Simulation summary

[HSE06 (partly with r²SCAN force constants) + T-matrix] AlAs, point defect La(Al), neutral charge state (remark: not checked against measurements; from a small supercell, whose images affect the defect strongly): frequency of the lowest phonon-scattering resonance, sharp or broad, determined from scattering phase shifts = 1.1 THz
[DD-RSH-CAM] Bi3SbTe6 (R-3m), point defect Ru(i), ordered phase of the alloy (remark: a lower state may be missing; spin-orbit coupling matters here, and is left out; less sure for a partly filled d or f shell; a charge may not be stable; this method missed its lab check): (2+/0) CTL above the VBM = 0.27 eV, (2+/0) CTL below the CBM = 0.30 eV
[harmonic transition-state theory on rev-vdW-DF2] the reaction HBr* → Br* + H* on Sc/Si-terminated ScSi(010) (axes c < a < b) (remark: this method missed its lab check on barriers; the saddle is mainly another motion than the bond's breaking): lg(k_fwd/s⁻¹) at 200 °C = 12.3, lg(k_fwd/s⁻¹) at 300 °C = 12.3, lg(k_fwd/s⁻¹) at 400 °C = 12.3, log10 of the reverse rate constant in s⁻¹ at 300 °C, per site at unit coverages = -9.9, log10 of the reactive sticking coefficient at 300 °C = 0.0
[DD-PBE0 on HSE06 geometries] tetragonal TiSrO3 (I4/mcm), F(O)-Mg(Ti) associate, charge 0, spin 1/2, on the O site with 4 Sr and 2 Ti at a mean 2.49 Å, about C1 symmetry, nucleus: O with 1 Ti at 1.84 Å, 1 Mg at 2.01 Å and 4 Sr at 2.72 to 2.85 Å, 2.78 Å from the atom with the most spin (remark: this charge is never the stable one; some of the distortion may be the host's own): ¹⁷O isotropic hyperfine coupling constant = -8.49 MHz, anisotropic part b of the ¹⁷O hyperfine interaction (A∥ = a_iso + 2b) = -9.65 MHz, eQV_zz/h at the ¹⁷O nucleus = -1.18 MHz, ∫(ρ↑ − ρ↓) dV over the atom's Voronoi cell = 0.056 electrons
[rev-vdW-DF2//r²SCAN+rVV10] a-SiO2 slab with a trimethylsilyloxy surface density of 2.1/nm² and a surface OH density of 2.1/nm², etch step (*O)3Si(OSi(CH3)3) + H2O(g) → (*O)2Si(OH)(OSi(CH3)3) + *OH (H2O breaking the Si-O back bond), reaction site: Si, initial bonds to O: 1.59, 1.61, 1.65 and 1.65 Å, bond broken: 1.65 Å, cell area: 1.45 nm² (remark: not checked against measurements; one patch of a glass that a learned potential made; one site of one small amorphous model): adsorption energy ΔE_ads of the unreacted species (more negative = more strongly bound) = -0.31 eV, relative energy of the product (separated reactants = 0) = -1.05 eV, reaction energy at the most favourable site found (product relative to separated reactants) = -1.36 eV
[rev-vdW-DF2] NbCl5* + Si* → NbCl4* + SiCl* step on Si-terminated NbSi2(10-12) bearing a Si precoverage of 13.7 atoms per nm², in-plane cell area 1.53 nm² (remark: this method missed its lab check on clean surfaces' barriers; the layer has a lower arrangement that the search missed; the clean surface was searched harder than the layer): ETS(covered) − ETS(clean), both relative to the gas phase = 0.86 eV
[optB88-vdW//rev-vdW-DF2] CHCHCHCHCH* → CHCHCCHCH* + H* on Rh(100) (remark: the same calculation in rev-vdW-DF2 missed its lab check): transition-state energy relative to the adsorbed reactant = 0.17 eV
[LAK on r²SCAN geometries] In-Ga-O in the amorphous phase (In:Ga at. ratio 3:1), O atom (bonded to 3 In; 2.82 Å from the defect) at interstitial H (charge -1; as H on metal; nearest metals In at 1.8 Å, In at 2.1 Å, In at 2.8 Å, In at 2.9 Å and In at 3.5 Å) (remark: such values missed their lab check; a learned potential made the glass; usually not the lowest form at this charge): ¹⁷O QCC (C_Q) = 2.87 MHz
[binary-encounter-Bethe (BEB) theory on G0W0 levels//ωB97X-D3(BJ)] gaseous SH(NEtMe), name: (ethylmethylamido)hydridosulfur (remark: this method missed its lab check): total electron ionization (EI) cross-section maximum = 15.5 Å²
[r²SCAN ΔSCF on r²SCAN+rVV10 geometries] a-Si2N2O whose surface holds 1.7 NH2, 3.4 OH and 3.4 NH per nm², O atom (bonded to N of the surface; accepting an H bond from O) of reacted O3 (split into O2 (on Si) and H2NO (with NH2 from the slab, with no bond to the surface)), surface concentration Γ = 0.85 nm⁻² (remark: not checked against measurements; one small patch, and a learned potential made the glass; the surface is metastable, as it has a lower form; other products may be lower): O 1s core-level shift in the initial-state approximation (referenced to O bonded to O in gas-phase O3) = -1.03 eV
[detailed balance with unit sticking on RPBE//rev-vdW-DF2] adsorbed SiCl2F2 on Si/Ti-terminated Ti5Si3(0001) (remark: the same calculation in rev-vdW-DF2 missed its lab check on binding energies; the program warned about an electronic state): log10 of the thermal desorption rate constant k_des in s⁻¹ at 200 °C = 7.2, log10 of the thermal desorption rate constant k_des in s⁻¹ at 300 °C = 8.9, log10 of the thermal desorption rate constant k_des in s⁻¹ at 400 °C = 10.0
[HSE06//r²SCAN+rVV10] β-Si3N4(10-10) (4.5 NH2 nm⁻², 4.5 NH nm⁻²) covered with 0.8 nm⁻² of adsorbed HCl, surface area of 1.32 nm² per cell: HOMO level of the slab's upper half relative to vacuum = -5.68 eV, E_LUMO − E_vac for the upper half of the slab = -1.02 eV